Computed values

Q: What does r²SCAN with HSE06 band edges give for F on O's site in La3AgO6 (space group P2/m) (site 2l at 0.5 0.25 0.5, in equilibrium with the phases into which the crystal would decompose) (remark: further charges may be stable)?
A: The E_form (E_F at midgap) is -0.02 eV.

Task: estimate the r2SCAN result for the (110) surface plane of Ba2CuF6 (space group Cmce, no. 64) (terminated by F over Ba, from the bulk band edges).
Answer: ionization potential (IP) 5.4 eV

Q: What does HSE06 give for a randomly substituted solid solution of Cu2Zn0.75Mg0.25SiSe4 (space group Pmn21, no. 31)?
A: The calculated band gap including spin-orbit coupling is 1.75 eV and the calculated E_g bowing factor is 0.11 eV.

Task: estimate the r2SCAN result for the (100) surface plane of Cs3NpO4(OH)2·3H2O (space group C2/c, no. 15) (terminated by a half-occupied layer of CsO over H, from the bulk band edges).
Answer: electron affinity χ 3.3 eV

Task: estimate the r2SCAN result for the (110) surface plane of CoNi3Si8 (space group Pm-3m, no. 221) (terminated by Ni2Si4 over CoNiSi4).
Answer: E_vac − E_F 4.9 eV

Q: What does r2SCAN give for Sb at infinite dilution in CaLa2Mg3 (space group P4/mmm, no. 123) (remark: it replaces Mg)?
A: The enthalpy of solution at saturation is 0.71 eV and the solute-induced volume change is -6.9 Å³ per solute atom.

Task: estimate the r²SCAN with HSE06 band edges result for a H interstitial defect (H_i) in CsSi(P2O7)F (space group P21, no. 4) (growth conditions giving the lowest defect formation energy).
Answer: E_f(q = +1, E_F = E_VBM) -1.40 eV, E_f(q = 0, E_F = E_VBM) 3.42 eV and E_f(q = -1, E_F = E_VBM) 6.45 eV

Q: What does r2SCAN give for the (100) surface of B2 AuZn (space group Pm-3m) (ending in half a plane of Au over Zn)?
A: The scalar surface stress ½ Tr f (positive if tensile) is 1.5 N/m.

Task: estimate the r2SCAN result for the (0001) surface plane of AlGeO3 (space group P-31m, no. 162) (terminated by Ge over 3 O).
Answer: scalar surface stress ½ Tr f (positive if tensile) -0.5 N/m

Q: What does r²SCAN+rVV10 on a learned potential's paths give for Te_i diffusion in Hf2Te3 (space group R-3, no. 148) (path: the easiest)?
A: The migration energy is 0.58 eV.

Task: estimate the r²SCAN with HSE06 band edges result for N on Se's site in AgGa3As2Se2 (space group P-4m2) (in the growth that favours it most).
Answer: E_f(q = 0, E_F = E_VBM) 2.96 eV and E_f(q = -1, E_F = E_VBM) 3.13 eV

Q: What does r²SCAN with HSE06 band edges give for a Li interstitial defect (Li_i) in calcite-type MgCO3 (growth conditions giving the lowest defect formation energy) (remark: further charges may be stable)?
A: The E_f(q = +1, E_F = E_VBM) is -1.50 eV and the E_f(q = 0, E_F = E_VBM) is 3.48 eV.

Q: What does r²SCAN+rVV10 give for Au2(SeO3)2(SeO4) (space group Cmc21, no. 36)?
A: The average volume per atom is 15 Å3/atom.

Q: What does r²SCAN with HSE06 band edges give for a H interstitial defect (H_i) in TeO3 (space group R-3c, no. 167) (assuming phase equilibrium with the bulk decomposition products)?
A: The E_form (E_F at midgap) is -0.38 eV.

Task: estimate the HSE06 result for the (110) surface plane of Ba(OH)2·H2O (space group Pmc21, no. 26) (terminated by O (out of OH) over H (out of OH) and BaH, from the bulk band edges).
Answer: ionization potential (IP) 6.0 eV

Q: What does r²SCAN with HSE06 band edges give for an Al dopant on a Ge site (Al_Ge) in MgGeN2 (space group I-42d, no. 122) (remark: further charges may be stable)?
A: The acceptor level (0/1−) above E_v is 0.82 eV and the acceptor level (0/1−) below E_c is 3.14 eV.